When a (105)-oriented InAgGeS4 surface (I-4, tetragonal) is calculated with r2SCAN meta-GGA, the surface energy σ is 0.42 J/m2.

We ran r2SCAN meta-GGA on Ta8Sc3Tl2C4S14 (P-3, trigonal) and found that its formation enthalpy is -1.23 eV/atom.

When Ir3CsO6 (Cmcm, orthorhombic) is calculated with r2SCAN meta-GGA, the atomic volume is 17.5 Å³/atom.

We ran r2SCAN meta-GGA on Ca2SrTe2I2 (R-3m, rhombohedral) and found that its shear modulus μ is 9 GPa and its Young modulus is 22 GPa.